DFT results

Within r2SCAN+rVV10, Cs2La2PaSe6 (C2/m) is found to have a Cs phonon band center of 56 1/cm, a La phonon band center of 109 1/cm, a Pa phonon band center of 100 1/cm and a Se phonon band center of 123 1/cm.
Within r2SCAN meta-GGA, Nb<sub>3</sub>KO<sub>8</sub> (Cmcm, no. 63) is found to have a K phonon band center of 112 1/cm, a Nb phonon band center of 261 1/cm and an O phonon band center of 429 1/cm.
Within r2SCAN+rVV10, Cs3ZnBr5 (I4/mcm) is found to have a Cs phonon band center of 54 1/cm, a Zn phonon band center of 155 1/cm and a Br phonon band center of 86 1/cm.
AgSrAs (P-62m, no. 189) was studied in r2SCAN meta-GGA, where its Sr phonon band center equals 122 1/cm, its Ag phonon band center equals 68 1/cm and its As phonon band center equals 133 1/cm.